DFT results

Crystal	Case	Functional	Remark	Result
underdense amorphous InGaZnO4 of density 4.75 g/cm³	In atom (with a share of the trapped electrons; neighbours O at 2.08, 2.19 and 2.24 Å; nearest metal Zn at 2.59 Å; 1.79 Å from the defect) at an O vacancy (charge 0; the missing O was bonded to 2 In and 1 Zn; nearest metals In at 1.8 Å, Zn at 2.2 Å, In at 2.5 Å, Ga at 3.3 Å and In at 3.6 Å)	LAK on r2SCAN geometries	such values missed their lab check, which had only other elements; a learned potential made the glass; includes a lasting rearrangement of the glass	¹¹⁵In quadrupolar coupling constant C_Q -343 MHz; η (EFG) 0.63
a-InGaZnO (In:Ga:Zn = 2:1:1)	In atom (bonded to 6 O at 2.05 to 2.55 Å), quenched structure 4, no defects	HSE06 on r2SCAN geometries	such values missed their lab check, which had only other elements; a learned potential made the glass; the sign means little, as η is near 1	¹¹⁵In quadrupolar coupling constant C_Q 234 MHz